First-principles data

Compound & Symmetry & Theory & Mass per unit volume [g/cc] & ⟨d$_{NN}$⟩ [Å] & a-axis lattice constant [Å] & b-axis lattice constant [Å] & Cell length c [Å] & Conventional-cell β [°] \\
\hline
RuSe4 & C2/m & r²SCAN+D3(BJ) & 6.548 & 2.424 & 11.75 & 3.773 & 4.895 & 103.0 \\